Relaxed structures from a DFT study of EtSH adsorbed on α-quartz SiO2(10-10) with 7.6 vicinal silanols per nm²

They can include metastable forms and reference structures, such as a clean host or a free molecule. Learned potentials proposed many of the starting structures, and made any amorphous part.

A slab (C2H26O70SSi30), relaxed in r2SCAN+rVV10 with the first 50 atoms held:
129
Lattice="11.1211 0 0 0.9374 11.7659 0 0 0 30" pbc="T T F"
O 2.27 1.44 5
O 9.13 3.794 5
O 4.869 6.147 5
O 11.729 8.5 5
O 7.468 10.853 5
H 1.326 1.627 5.058
H 8.186 3.98 5.058
H 3.925 6.333 5.058
H 10.785 8.686 5.058
H 6.524 11.04 5.058
H 9.507 0.821 5.15
H 5.245 3.174 5.15
H 0.985 5.527 5.15
H 7.845 7.88 5.15
H 3.584 10.234 5.15
O 10.154 1.363 5.607
O 5.894 3.716 5.607
O 1.633 6.069 5.607
O 8.493 8.422 5.607
O 4.232 10.776 5.607
Si 2.844 0.477 6.166
Si 9.704 2.83 6.166
Si 5.443 5.183 6.166
Si 1.182 7.536 6.166
Si 8.042 9.889 6.166
O 4.239 1.069 6.729
O 11.099 3.422 6.729
O 6.838 5.776 6.729
O 2.577 8.129 6.729
O 9.437 10.482 6.729
O 1.736 0.404 7.335
O 8.596 2.757 7.335
O 4.335 5.111 7.335
O 11.195 7.464 7.335
O 6.935 9.817 7.335
O 6.589 1.14 7.897
O 2.328 3.493 7.897
O 9.188 5.846 7.897
O 4.928 8.199 7.897
O 11.788 10.553 7.897
Si 5.005 1.33 8.123
Si 0.744 3.684 8.123
Si 7.604 6.037 8.123
Si 3.343 8.39 8.123
Si 10.203 10.743 8.123
Si 8.002 1.723 8.425
Si 3.741 4.076 8.425
Si 10.601 6.429 8.425
Si 6.34 8.782 8.425
Si 2.079 11.135 8.425
O 9.007 0.483 8.652
O 4.745 2.836 8.651
O 0.482 5.188 8.653
O 7.343 7.542 8.652
O 3.082 9.895 8.651
O 4.447 0.284 9.225
O 11.319 2.634 9.219
O 7.055 4.99 9.223
O 2.792 7.341 9.217
O 9.628 9.69 9.202
O 0.948 0.153 9.82
O 7.81 2.509 9.819
O 3.544 4.862 9.817
O 10.393 7.213 9.816
O 6.125 9.564 9.818
Si 0.653 1.633 10.396
Si 7.486 3.981 10.402
Si 3.206 6.332 10.403
Si 10.044 8.684 10.39
Si 5.821 11.039 10.408
O 2.003 2.2 11.089
O 8.817 4.547 11.131
O 11.362 9.273 11.113
O 7.184 11.608 11.073
O 4.525 6.892 11.154
O 10.559 1.55 11.449
O 6.239 3.864 11.422
O 1.936 6.212 11.392
O 8.789 8.556 11.396
O 4.614 10.936 11.473
O 2.629 9.326 12.237
O 9.54 11.721 12.249
Si 7.017 0.18 12.448
O 4.318 2.285 12.388
O 11.158 4.646 12.408
O 6.874 7 12.392
Si 2.732 2.553 12.486
Si 9.57 4.902 12.515
Si 5.285 7.24 12.537
Si 1.06 9.596 12.464
Si 10.034 0.599 12.649
Si 5.774 2.942 12.667
Si 1.494 5.317 12.667
Si 8.328 7.668 12.672
Si 4.049 10.006 12.681
O 6.818 1.73 12.867
O 2.544 4.108 12.857
O 9.369 6.453 12.889
O 5.065 8.779 12.941
O 11.999 11.145 12.878
O 7.402 10.987 13.639
O 2.144 1.623 13.697
O 9.004 3.944 13.719
O 4.758 6.248 13.73
O 11.654 8.633 13.68
O 10.068 1.453 14.024
H 1.216 1.719 13.958
H 9.668 2.347 13.995
O 5.892 3.808 14.033
H 8.07 4.023 13.968
H 5.466 4.694 14.026
O 1.645 6.196 14.014
H 3.828 6.31 14.002
H 1.231 7.085 14.009
O 8.459 8.563 14.008
H 10.728 8.7 13.957
H 8.033 9.449 13.978
O 3.937 10.834 14.048
H 3.608 11.751 14.002
H 6.924 11.423 14.394
H 7.47 1.828 15.349
H 4.92 1.862 15.535
H 9.027 11.262 16.023
S 5.452 0.776 16.124
C 7.154 1.427 16.311
C 8.067 0.302 16.759
H 9.085 0.677 16.87
H 7.131 2.237 17.04
H 8.684 11.65 17.715

A slab (C2H26O70SSi30), relaxed in r2SCAN+rVV10 with the first 50 atoms held:
129
Lattice="11.1211 0 0 0.9374 11.7659 0 0 0 30" pbc="T T F"
O 2.27 1.44 5
O 9.13 3.794 5
O 4.869 6.147 5
O 11.729 8.5 5
O 7.468 10.853 5
H 1.326 1.627 5.058
H 8.186 3.98 5.058
H 3.925 6.333 5.058
H 10.785 8.686 5.058
H 6.524 11.04 5.058
H 9.507 0.821 5.15
H 5.245 3.174 5.15
H 0.985 5.527 5.15
H 7.845 7.88 5.15
H 3.584 10.234 5.15
O 10.154 1.363 5.607
O 5.894 3.716 5.607
O 1.633 6.069 5.607
O 8.493 8.422 5.607
O 4.232 10.776 5.607
Si 2.844 0.477 6.166
Si 9.704 2.83 6.166
Si 5.443 5.183 6.166
Si 1.182 7.536 6.166
Si 8.042 9.889 6.166
O 4.239 1.069 6.729
O 11.099 3.422 6.729
O 6.838 5.776 6.729
O 2.577 8.129 6.729
O 9.437 10.482 6.729
O 1.736 0.404 7.335
O 8.596 2.757 7.335
O 4.335 5.111 7.335
O 11.195 7.464 7.335
O 6.935 9.817 7.335
O 6.589 1.14 7.897
O 2.328 3.493 7.897
O 9.188 5.846 7.897
O 4.928 8.199 7.897
O 11.788 10.553 7.897
Si 5.005 1.33 8.123
Si 0.744 3.684 8.123
Si 7.604 6.037 8.123
Si 3.343 8.39 8.123
Si 10.203 10.743 8.123
Si 8.002 1.723 8.425
Si 3.741 4.076 8.425
Si 10.601 6.429 8.425
Si 6.34 8.782 8.425
Si 2.079 11.135 8.425
O 9.007 0.483 8.652
O 4.745 2.837 8.65
O 0.482 5.188 8.653
O 7.342 7.541 8.654
O 3.082 9.895 8.651
O 4.449 0.286 9.227
O 11.32 2.633 9.216
O 7.053 4.989 9.224
O 2.795 7.343 9.22
O 9.62 9.688 9.197
O 0.952 0.155 9.82
O 7.811 2.503 9.819
O 3.549 4.867 9.817
O 10.39 7.212 9.815
O 6.131 9.569 9.818
Si 0.659 1.636 10.394
Si 7.475 3.971 10.4
Si 3.204 6.334 10.406
Si 10.027 8.681 10.386
Si 5.816 11.042 10.413
O 2.01 2.208 11.084
O 8.802 4.535 11.136
O 11.338 9.277 11.115
O 7.162 11.621 11.104
O 4.515 6.899 11.172
O 10.569 1.56 11.45
O 6.224 3.83 11.41
O 1.926 6.21 11.385
O 8.768 8.543 11.384
O 4.593 10.931 11.46
O 8.593 0.001 12.244
O 2.604 9.321 12.231
O 4.3 2.288 12.425
O 11.149 4.639 12.403
O 6.857 7.02 12.428
Si 7.006 0.187 12.476
Si 2.715 2.562 12.493
Si 9.559 4.888 12.517
Si 1.035 9.597 12.465
Si 10.034 0.615 12.65
Si 5.267 7.258 12.557
Si 5.76 2.946 12.685
Si 1.479 5.322 12.663
Si 8.328 7.664 12.675
Si 4.017 10.012 12.669
O 6.781 1.722 12.933
O 2.534 4.118 12.861
O 9.359 6.44 12.879
O 11.984 11.148 12.873
O 5.038 8.798 12.961
O 7.431 10.94 13.632
O 2.095 1.635 13.692
O 8.999 3.935 13.725
O 11.629 8.637 13.682
O 4.731 6.274 13.752
H 2.587 0.01 13.947
H 1.163 1.74 13.94
O 10.095 1.464 14.026
H 9.675 2.349 14.017
O 5.895 3.859 14.015
H 8.064 4.008 13.977
H 5.455 4.738 14.002
O 1.625 6.207 14.006
H 3.795 6.322 14.005
H 1.205 7.093 14.001
O 8.513 8.558 14.005
H 10.697 8.695 13.952
H 8.107 9.455 13.962
O 3.876 10.867 14.024
H 7.072 11.25 14.508
H 4.898 1.945 15.513
H 7.38 1.804 15.781
H 5.079 11.311 15.906
C 5.331 1.592 16.447
S 6.301 11.529 16.428
C 6.749 2.106 16.619
H 6.742 3.195 16.662
H 4.692 1.912 17.27
H 7.199 1.727 17.539

A slab (C2H26O70SSi30), relaxed in r2SCAN+rVV10 with the first 50 atoms held:
129
Lattice="11.1211 0 0 0.9374 11.7659 0 0 0 30" pbc="T T F"
O 2.27 1.44 5
O 9.13 3.794 5
O 4.869 6.147 5
O 11.729 8.5 5
O 7.468 10.853 5
H 1.326 1.627 5.058
H 8.186 3.98 5.058
H 3.925 6.333 5.058
H 10.785 8.686 5.058
H 6.524 11.04 5.058
H 9.507 0.821 5.15
H 5.245 3.174 5.15
H 0.985 5.527 5.15
H 7.845 7.88 5.15
H 3.584 10.234 5.15
O 10.154 1.363 5.607
O 5.894 3.716 5.607
O 1.633 6.069 5.607
O 8.493 8.422 5.607
O 4.232 10.776 5.607
Si 2.844 0.477 6.166
Si 9.704 2.83 6.166
Si 5.443 5.183 6.166
Si 1.182 7.536 6.166
Si 8.042 9.889 6.166
O 4.239 1.069 6.729
O 11.099 3.422 6.729
O 6.838 5.776 6.729
O 2.577 8.129 6.729
O 9.437 10.482 6.729
O 1.736 0.404 7.335
O 8.596 2.757 7.335
O 4.335 5.111 7.335
O 11.195 7.464 7.335
O 6.935 9.817 7.335
O 6.589 1.14 7.897
O 2.328 3.493 7.897
O 9.188 5.846 7.897
O 4.928 8.199 7.897
O 11.788 10.553 7.897
Si 5.005 1.33 8.123
Si 0.744 3.684 8.123
Si 7.604 6.037 8.123
Si 3.343 8.39 8.123
Si 10.203 10.743 8.123
Si 8.002 1.723 8.425
Si 3.741 4.076 8.425
Si 10.601 6.429 8.425
Si 6.34 8.782 8.425
Si 2.079 11.135 8.425
O 9.006 0.483 8.653
O 4.745 2.836 8.651
O 0.482 5.188 8.653
O 7.343 7.542 8.652
O 3.082 9.895 8.651
O 4.447 0.284 9.225
O 11.32 2.634 9.219
O 7.055 4.99 9.224
O 2.792 7.341 9.217
O 9.629 9.69 9.203
O 0.949 0.153 9.82
O 7.81 2.509 9.819
O 3.543 4.862 9.817
O 10.394 7.213 9.816
O 6.126 9.564 9.818
Si 0.652 1.633 10.396
Si 7.486 3.981 10.402
Si 3.205 6.332 10.402
Si 10.045 8.684 10.39
Si 5.823 11.04 10.408
O 2.001 2.2 11.092
O 8.817 4.547 11.132
O 11.363 9.274 11.113
O 7.189 11.608 11.07
O 4.525 6.892 11.153
O 10.555 1.548 11.446
O 6.239 3.864 11.423
O 1.936 6.212 11.393
O 8.791 8.555 11.396
O 4.619 10.937 11.475
O 2.632 9.327 12.235
O 9.539 11.72 12.258
Si 7.015 0.18 12.448
O 4.317 2.286 12.389
O 11.158 4.647 12.408
O 6.874 6.998 12.389
Si 2.731 2.552 12.488
Si 9.57 4.902 12.516
Si 5.285 7.239 12.536
Si 1.062 9.596 12.463
Si 10.035 0.599 12.65
Si 5.773 2.941 12.668
Si 1.494 5.317 12.668
Si 8.327 7.668 12.672
Si 4.051 10.006 12.682
O 6.818 1.729 12.867
O 2.543 4.107 12.858
O 9.368 6.453 12.892
O 5.066 8.778 12.941
O 12.001 11.146 12.877
O 7.39 10.986 13.634
O 2.144 1.622 13.699
O 9.006 3.942 13.72
O 4.758 6.247 13.729
O 11.658 8.633 13.68
O 10.077 1.456 14.023
H 1.215 1.715 13.958
H 9.678 2.35 13.994
O 5.894 3.807 14.034
H 8.072 4.019 13.97
H 5.468 4.692 14.029
O 1.646 6.196 14.015
H 3.829 6.309 14.001
H 1.233 7.085 14.009
O 8.453 8.564 14.007
H 10.731 8.701 13.957
H 8.024 9.448 13.975
H 3.611 11.75 14.005
O 3.939 10.833 14.05
H 6.93 11.426 14.397
H 7.561 1.761 15.343
H 5.025 1.895 15.578
H 9.039 11.16 15.958
S 5.518 0.781 16.147
C 7.25 1.356 16.305
C 8.127 0.185 16.71
H 9.161 0.517 16.808
H 7.281 2.151 17.049
H 8.746 11.525 17.663

A slab (C2H26O70SSi30), relaxed in r2SCAN+rVV10 with the first 50 atoms held:
129
Lattice="11.1211 0 0 0.9374 11.7659 0 0 0 30" pbc="T T F"
O 2.27 1.44 5
O 9.13 3.794 5
O 4.869 6.147 5
O 11.729 8.5 5
O 7.468 10.853 5
H 1.326 1.627 5.058
H 8.186 3.98 5.058
H 3.925 6.333 5.058
H 10.785 8.686 5.058
H 6.524 11.04 5.058
H 9.507 0.821 5.15
H 5.245 3.174 5.15
H 0.985 5.527 5.15
H 7.845 7.88 5.15
H 3.584 10.234 5.15
O 10.154 1.363 5.607
O 5.894 3.716 5.607
O 1.633 6.069 5.607
O 8.493 8.422 5.607
O 4.232 10.776 5.607
Si 2.844 0.477 6.166
Si 9.704 2.83 6.166
Si 5.443 5.183 6.166
Si 1.182 7.536 6.166
Si 8.042 9.889 6.166
O 4.239 1.069 6.729
O 11.099 3.422 6.729
O 6.838 5.776 6.729
O 2.577 8.129 6.729
O 9.437 10.482 6.729
O 1.736 0.404 7.335
O 8.596 2.757 7.335
O 4.335 5.111 7.335
O 11.195 7.464 7.335
O 6.935 9.817 7.335
O 6.589 1.14 7.897
O 2.328 3.493 7.897
O 9.188 5.846 7.897
O 4.928 8.199 7.897
O 11.788 10.553 7.897
Si 5.005 1.33 8.123
Si 0.744 3.684 8.123
Si 7.604 6.037 8.123
Si 3.343 8.39 8.123
Si 10.203 10.743 8.123
Si 8.002 1.723 8.425
Si 3.741 4.076 8.425
Si 10.601 6.429 8.425
Si 6.34 8.782 8.425
Si 2.079 11.135 8.425
O 4.745 2.837 8.65
O 9.007 0.483 8.652
O 0.482 5.188 8.653
O 7.341 7.541 8.654
O 3.082 9.895 8.651
O 4.45 0.286 9.227
O 11.32 2.633 9.216
O 7.053 4.989 9.224
O 2.795 7.343 9.22
O 9.619 9.688 9.197
O 0.952 0.154 9.82
O 7.811 2.503 9.819
O 3.549 4.867 9.817
O 10.389 7.212 9.815
O 6.131 9.57 9.818
Si 0.658 1.636 10.393
Si 7.475 3.971 10.4
Si 3.204 6.334 10.406
Si 10.025 8.68 10.385
Si 5.817 11.042 10.413
O 2.01 2.208 11.082
O 8.803 4.535 11.134
O 11.336 9.277 11.114
O 7.162 11.62 11.108
O 4.515 6.899 11.172
O 10.569 1.56 11.449
O 6.226 3.83 11.411
O 1.926 6.21 11.385
O 8.766 8.543 11.383
O 4.592 10.931 11.459
O 8.593 0.003 12.245
O 2.602 9.319 12.227
O 4.3 2.288 12.423
O 11.149 4.639 12.403
O 6.856 7.021 12.431
Si 7.006 0.188 12.479
Si 2.715 2.562 12.491
Si 9.559 4.887 12.516
Si 1.033 9.596 12.464
Si 5.266 7.258 12.558
Si 10.035 0.616 12.65
Si 5.76 2.947 12.686
Si 1.479 5.321 12.663
Si 8.328 7.664 12.675
Si 4.015 10.012 12.666
O 6.78 1.722 12.937
O 2.534 4.117 12.861
O 9.359 6.44 12.878
O 11.984 11.147 12.872
O 5.036 8.798 12.961
O 7.434 10.939 13.635
O 2.094 1.635 13.69
O 8.998 3.935 13.723
O 11.628 8.636 13.681
O 4.729 6.275 13.753
H 2.583 0.011 13.945
H 1.162 1.74 13.938
O 10.1 1.465 14.026
H 9.677 2.348 14.018
O 5.891 3.859 14.016
H 8.064 4.009 13.977
H 5.452 4.738 14.002
O 1.626 6.206 14.006
H 3.792 6.322 14.005
H 1.205 7.093 14.001
O 8.516 8.558 14.005
H 10.697 8.695 13.952
H 8.111 9.455 13.962
O 3.87 10.866 14.022
H 7.077 11.246 14.514
H 4.793 1.866 15.446
H 7.251 1.89 15.909
H 5.08 11.194 15.858
C 5.175 1.549 16.416
S 6.267 11.492 16.421
C 6.538 2.155 16.692
H 6.459 3.242 16.72
H 4.454 1.831 17.182
H 6.937 1.812 17.648
